DFT results

According to rev-vdW-DF2, cluster of 3 Ni atoms on Si(111) terminated by a single H on each top Si atom (lowest-energy isomer located, incl. any surface reaction) (remark: the same calculation in r2SCAN+rVV10 missed its lab check; an atom lies within the surface; it reacts with the surface, and a lower structure may well be missing) has an energy per atom relative to the bulk metal of 0.69 eV.
At the HSE06 on r2SCAN geometries level, an O atom (bonded to 4 In; 2.96 Å from the defect) at an O vacancy holding one H (charge +1; as H on metal; the missing O was bonded to 3 In; nearest metals In at 2.1 Å, In at 2.3 Å, In at 2.5 Å, Zn at 3.4 Å and In at 3.5 Å) in amorphous In-Ga-Zn oxide (In:Ga:Zn = 5:1:6) (remark: such values missed their lab check; a learned potential made the glass) shows a quadrupole coupling C_Q of ¹⁷O of 3.46 MHz.